La₄Se₃S [Pm3̄m], on the lattice of Y4Se3S
functional: revTPSS
remark: doubtful: the k-mesh, or the interpolation on it, may be too coarse
density of states within about 0.2 eV of the Fermi level: 0.417 states/eV per atom

fluorite-type PtAl₂, -1.2% uniaxial strain along [111]
functional: DFT-PBEsol
density of states within about 0.2 eV of the Fermi level: 0.393 states/eV per atom
mean Fermi velocity: 9.902 10⁵ m/s
energy relative to the unstrained cell: 1.034 meV/atom
uniaxial stress, positive in tension: -1.538 GPa

Ag₄BC [P4/mmm]
functional: OFR2
density of states within about 0.2 eV of the Fermi level: 0.479 states/eV per atom

B2 PtAl
functional: LAK
density of states within about 0.2 eV of the Fermi level: 0.309 states/eV per atom
mean Fermi velocity: 10.84 10⁵ m/s